Calculated properties

When intermetallic CaNiGa4 (Cmcm, No. 63) is calculated with r2SCAN, the energy of formation is -0.45 eV/atom.
We ran r2SCAN on Ga7InMg4N16Sn4 (100) (I-4, No. 82) and found that its surface energy is 2.08 J/m2.
We ran HSE06 on manganese indium vanadium oxide (MnIn7V8O32) (P-1, No. 2) and found that its energy of formation is -2.13 eV/atom.
We ran r2SCAN on AsSb3Te6 (11-20) (R3m, No. 160) (remark: on (11−20), C next to Sb, H to Te) and found that its barrier to splitting gaseous CH4 in r2SCAN is 2.382 eV, its barrier to splitting adsorbed CH4 in r2SCAN is 2.47 eV, its transition-state energy for splitting CH4 in r2SCAN is 2.38 eV and its energy of CH4's fragments side by side in r2SCAN is 1.21 eV.
When NaSbTe2 (R-3m, No. 166) is calculated with r2SCAN+rVV10, the volume is 31.1 Å³/atom.
When YIn (P4/mmm) (no spin) is calculated with r2SCAN, the energy of formation is -0.61 eV/atom.
We ran r2SCAN+rVV10 on the (110) surface of indium aluminum arsenide (In7AlAs8) (F-43m, No. 216) and found that its surface energy is 0.72 J/m2.
We ran r2SCAN+rVV10 on the (105) surface of potassium cadmium antimonide (KCd2Sb2) (I4/mmm, No. 139) and found that its surface energy is 0.36 J/m2.
When the (130) surface of cerium zirconium oxide (Ce3Zr5O16) (C222, No. 21) is calculated with r2SCAN, the surface energy is 1.34 J/m2.
When B6Ba6HfO18Sr (R-3, No. 148) is calculated with r2SCAN, the volume is 14.6 Å³/atom.
We ran band alignment (HSE06, as a correction to r2SCAN+rVV10) on the (0001) surface of thallium lead beryllium fluoride (Tl2PbBe2F8) (R-3m, No. 166) (remark: the crystal distorts in a learned potential) and found that its limiting barrier from GaAs by HSE06 is 1.60 eV, its barrier for holes from GaAs by HSE06 at the most stable face is 1.60 eV and its barrier for electrons from GaAs by HSE06 at the most stable face is 2.61 eV.
When barium tantalum vanadium oxide (Ba7Ta16VO48) (P-31m, No. 162) is calculated with r2SCANh, the energy of formation is -3.21 eV/atom.
When intermetallic Fe3Ni4 (I4/mmm, No. 139) is calculated with r2SCAN, the shear modulus is 68 GPa and the Young's modulus is 182 GPa.
When Ti2WIn (Fm-3m) is calculated with r2SCAN, the net moment is 0.00 μB/atom.
When lanthanum tin oxide (La2Sn2O7) (P21/c, No. 14) is calculated with r2SCAN, the volume is 15.1 Å³/atom.
We ran r2SCAN on Y8Zr24BN32 (R3m) (no spin) and found that its volume is 12.6 Å³/atom.
We ran r2SCAN+rVV10 on the (010) surface of barium zinc arsenide (Ba2ZnAs2) (Ibam, No. 72) and found that its surface energy is 0.47 J/m2.
When the Zn_{Ge} defect in Ge3Si13 (P1, No. 1) is calculated with r2SCAN, against HSE06's band edges, the defect's acceptor level, above the valence-band top is 0.14 eV and the defect's deepest level, from the nearer band edge is 0.41 eV.
We ran r2SCAN on intermetallic Zr5ZnSn3 (P63/mcm, No. 193) and found that its bulk modulus is 115 GPa.
We ran r2SCAN+rVV10 on Al2BaSe2Te2 (023) (Cccm, No. 66) (remark: may be polar) and found that its surface energy is 0.45 J/m2.
We ran r2SCAN+rVV10 on the (0001) surface of hafnium tantalum aluminum carbide (Hf3TaAl2C2) (P3m1, No. 156) and found that its surface energy is 2.27 J/m2.
When titanium molybdenum silicide (TiMoSi) (Pnma, No. 62) is calculated with r2SCAN, the energy of formation is -0.66 eV/atom.
When chalcopyrite AgAlSe2 is calculated with r2SCAN, the electronic permittivity by r2SCAN is 6.08.
We ran the study of adsorption in HSE06+D4 (starting from r2SCAN's structures) on intermetallic Zr2ZnGa2 (310) (P4/mbm, No. 127) and found that its adsorption energy of H by HSE06+D4 is -0.96 eV, its adsorption energy of N by HSE06+D4 is -2.60 eV and its adsorption energy of H less that of N by HSE06+D4 is 1.64 eV.
When cubic GaN is calculated with the study of doping limits (r2SCAN, against HSE06's band edges), the n-type doping limit below the conduction-band bottom is -1.51 eV and the p-type doping limit above the valence-band top is 0.10 eV.
We ran r2SCAN on scandium tungsten oxide (Sc3WO7) (C2, No. 5) (without spin polarization) and found that its volume is 11.3 Å³/atom.
When the (02-21) surface of Ti15MoS32 (R-3m) is calculated with r2SCAN, the surface energy is 0.64 J/m2.
When HgMgP4Si2 (I-4, No. 82) is calculated with r2SCAN+rVV10, the elongation of the equilibrium shape is 1.01, the flatness of the equilibrium shape is 1, the share of the equilibrium shape on its main form of face is 46 %, the mean surface energy of the equilibrium shape is 0.99 J/m², the formation energy of a 5 nm particle is -0.159 eV per atom and the sphericity of the equilibrium shape is 0.95.
We ran PBEsol on zirconium palladium gallium antimonide (Zr7Pd16Ga8Sb) (Fm-3m, No. 225) and found that its net moment is 0.00 μB/atom.
When perovskite CaS3Zr (001) is calculated with r2SCAN, the surface energy is 0.69 J/m2.
We ran r2SCAN on As3PSi2Zn2 (C2, No. 5) and found that its volume is 20.8 Å³/atom.
We ran r2SCAN+rVV10 on GeK4Se4 (P-43n, No. 218) and found that its density is 3.15 g/cm³, its energy above competing phases is -35 meV/atom and its cohesive energy is 3.25 eV/atom. As measured, GeK4Se4 (cubic) has a density of 3.155 g/cm³ (203 K, X-ray density).